Simulation summary

## hexagonal chromous sulfide in P6₃/mmc
r²SCAN results
shear modulus G: 26 GPa
Young's modulus: 71 GPa

## orthorhombic SnVO₄ (tin vanadium oxide) in Cmmm
r²SCAN results
formation energy from the elements: -2.22 eV per atom